LDA (VWN) predicts that hexagonal silver(I) oxide (space group P-3m1, #164) (+3% isotropic strain within the (0001) plane) has a density of electronic states g(E) within roughly 0.2 eV on either side of the Fermi level of 0.574 states/eV per atom and a mean Fermi velocity ⟨v_F⟩ of 4.030 10⁵ m/s. AM05 gives MgHfSb₂ (space group R-3m, #166) a density of electronic states g(E) within roughly 0.2 eV on either side of the Fermi level of 0.322 states/eV per atom and a mean Fermi velocity ⟨v_F⟩ of 6.115 10⁵ m/s. PET-OMat-S (machine-learned potential) predicts that NbAlB₄ (space group Pmmm, #47) has a minimum optical phonon frequency ω_min at the Γ point (imaginary modes negative) of 174.9 1/cm. DFT-PBE gives Li2TaNbO6 (space group R3) (remark: doubtful) an electron effective mass of 1.39 m₀. PET-OMAD-S (machine-learned potential) gives ordered ZrGeSe₀.₅S₀.₅ (space group P4mm, #99) a c44 of 65.00 GPa. optB88-vdW predicts that GaAl₅P₆ (space group Cm, #8) has a hole effective mass (harmonic mean over directions) of 0.328 m₀. Measurements on SiO2 (amorphous) find an electron mass of 0.5 m_e (film, tunnelling effective mass, thermally grown thin oxide, Fowler-Nordheim tunnelling). optB88-vdW gives silicon dioxide (space group Pna2₁, #33) (sheared by +0.75% between the [100] and [010] axes) an electron effective mass of 0.55 m₀. PET-MAD-S 1.6 (machine-learned potential) gives Mg2Cd4SeTe5 (space group Pmm2) a ΔE_f of -0.78 eV per atom. MACE-MPA-0 (machine-learned potential) gives Nb₂Cd₃P₄ (space group P-43m, #215) an average volume per atom of 22.7 Å³/atom. DFT-PBE predicts that Gd2ScAlO6 (space group P4/mmm) has a ΔE_f of -3.14 eV per atom. optB88-vdW predicts that TaPtSe₄ (space group C2/c, #15) (+0.75% axial strain in the [010] direction) has a theoretical bandgap of 0.00 eV. DFT-PBEsol gives Ta₂AgAl (space group Pmmm, #47) a mass density of 12.39 g/cc, an average nearest-neighbour interatomic distance of 2.728 Å, a unit cell dimension a of 2.842 Å, a lattice constant b of 4.239 Å, a unit-cell edge length c of 5.528 Å and an avg. NN distance at the Ag site (12 neighbors) of 2.881 Å.